Within r²SCAN, AsNbZr (Pnma) is found to have an average Bader charge of Zr of 1.30 e, an average Bader charge of Nb of 0.35 e and an average Bader charge of As of -1.65 e.
Within r²SCAN, Cu5Mg4Sc (P4/mmm) is found to have an average Bader charge of Sc of 1.50 e, an average Bader charge of Mg of 1.55 e and an average Bader charge of Cu of -1.54 e.